According to rev-vdW-DF2, the reaction CH2CHCH(CH2)O* → CH2CH(O)CHCH* + H* on Mo(110) (remark: not checked against measurements) has a ΔE of reaction with adsorbates at infinite separation of -0.62 eV.
At the rev-vdW-DF2 level, HI_ads → H_ads + I_ads on I-precovered Ru(0001), with 5.9 × 10^14 I atoms/cm² already on the surface (1.02 nm² cell) (remark: not checked against measurements) shows a ΔE of reaction with adsorbates at infinite separation of -1.12 eV.